Within r2SCAN meta-GGA, a sheet of WS2 (two layers, parallel, S over S) is found to have an ionization potential (IP) of 5.70 eV.